{"formula": "wurtzite GaN", "sg": "P6_3mc", "case": "complex of an iron substitutional on gallium and a nitrogen-site vacancy, total magnetic moment 4 μB for q = +2 and 5 μB for q = +1", "xc": "DD-r²SCAN", "remark": "such values missed their lab check", "PL FWHM (0 K, electron capture, initial charge +2) [eV]": 0.38}
{"formula": "4H-SiC", "case": "complex of a boron substitutional on silicon and a magnesium substitutional on silicon, on two quasi-cubic Si lattice sites, total spin moment 2 μB in the -1 charge state and 1 μB in the -2 charge state", "xc": "r²SCAN", "remark": "the spin is unsure; such values missed their lab check", "PL FWHM (0 K, electron capture, initial charge -1) [eV]": 0.36, "PL FWHM (0 K, hole capture, initial charge -2) [eV]": 0.27}
{"formula": "diamond cubic Si", "sg": "Fd-3m", "case": "Se on Si's site next to Sn on Si's site, net spin 0 μB at charge +2 and 1 μB at charge +1", "xc": "r²SCAN", "remark": "such values missed their lab check", "PL FWHM (0 K, electron capture, initial charge +2) [eV]": 0.06, "PL FWHM (0 K, hole capture, initial charge +1) [eV]": 0.07}
{"formula": "monoclinic HfO2", "sg": "P2_1/c", "case": "hafnium–oxygen divacancy, at the O site with 3 Hf neighbors (average distance 2.08 Å), spin moment 0 μB in the -2 charge state and 1 μB in the -3 charge state, with the -3 charge state in a metastable structure", "xc": "DD-r²SCAN", "remark": "the host also self-traps holes; such values missed their lab check", "PL FWHM (0 K, hole capture, initial charge -3) [eV]": 0.55}
{"formula": "wurtzite AlN", "sg": "P6_3mc", "case": "complex of a germanium substitutional on aluminum and a nitrogen-site vacancy, total magnetic moment 0 μB for q = +2 and 1 μB for q = +1", "xc": "DD-r²SCAN", "remark": "such values missed their lab check", "PL FWHM (0 K, electron capture, initial charge +2) [eV]": 0.51, "PL FWHM (0 K, hole capture, initial charge +1) [eV]": 0.49}